DFT results

[HSE06] Si₂N₂O (Cmc2₁), substitutional Cr impurity at the Si site (Cr(Si)), charge 0, spin 1, about C1 symmetry, nucleus: Cr with 1 O at 1.73 Å and 3 N at 1.82 to 1.84 Å, part of the defect and with the most spin (remark: not checked against measurements): ⁵³Cr quadrupole coupling constant = -4.20 MHz, quadrupole asymmetry parameter = 0.68
[PBEsol on HSE06 geometries] zinc-blende Si₀.₅Ge₀.₅ (F-43m), substitutional Cr impurity at the Si site (Cr(Si)), an ordered alloy, charge 0, spin 1, about Td symmetry, nucleus: Cr with 4 Ge at 2.48 Å, part of the defect and with the most spin (remark: not checked against measurements; may be spin-contaminated): ⁵³Cr quadrupole coupling constant = 0.00 MHz